Calculated properties

When Sn₃SeTe₂ (space group P-3m1, no. 164) (-1.2% biaxial strain in the (0001) plane) is calculated with DFT-PBEsol, the E(ε) − E(0) is 1.884 meV atom⁻¹ and the avg. in-plane stress (+ = tension) is -0.860 GPa.